DFT results

According to transition-state theory on RPBE with PBEsol's prefactor, a single Pt adatom at an A step (with a square microfacet) of Pd(111) (remark: the same calculation in r2SCAN+rVV10 missed its lab check on barriers; the adatom is metastable, as it's lower once it enters or rearranges the surface; the slab's magnetism may be an artefact) has a rate per path of descending the step by a hop (25 °C) of 300 s⁻¹, a rate per path of descending the step by a hop (100 °C) of 28000 s⁻¹, a rate per path of descending the step by a hop (250 °C) of 4.7e+06 s⁻¹ and a rate per path of descending the step by a hop (400 °C) of 8.2e+07 s⁻¹. At the transition-state theory on PBEsol level, an isolated Sn adatom at the A-type step (square microfacet) of Ru(0001) (remark: the same calculation in r2SCAN+rVV10 missed its lab check on barriers) shows a rate per path of descending the step by a hop (25 °C) of 3.4e+06 s⁻¹, a rate per path of descending the step by a hop (100 °C) of 4.3e+07 s⁻¹, a rate per path of descending the step by a hop (250 °C) of 7.9e+08 s⁻¹ and a rate per path of descending the step by a hop (400 °C) of 4e+09 s⁻¹.